Computed values

Crystal & Case & Method & Remark & Reaction energy for uptake of the ligand [eV] \\
\hline
ScF3(100) at its fivefold site & reaction Sc(NMe3)* + NMe3(g) → Sc(NMe3)2* at a top Sc atom (originally bonded to 5 F), 1.62 nm² cell & ωB97M-V//r2SCAN+rVV10 & not checked against measurements; a state may be metastable; includes a rearrangement of the surface & 0.49 \\
α-AlF3(01-12) at its fivefold-coordinated site & reaction Al(CH3COO)2* + F* + CH3COOH(g) → Al(CH3COO)3* + HF(g) at a top Al atom (originally bonded to 5 F), simulation cell with a 1.92 nm² cross-section parallel to the surface & r2SCAN+rVV10 & not checked against measurements; a state may be metastable & 0.66 \\